1. clean anatase TiO2(101), surface Ti atom (bonded to 5 O, and to O of the adsorbate; 0.7 Å below the adsorbate-free surface's top heavy atom) beside intact adsorbed iPrOH, surface concentration Γ = 0.86 nm⁻²: r2SCAN ΔSCF on r2SCAN+rVV10 geometries (remark: its calibration, in a metal, may not carry over; less sure for a transition metal in a compound) Ti 2p3/2 core ionization energy (relative to the vacuum level of the surface with no adsorbate, calibrated using one experimental peak) 463.44 eV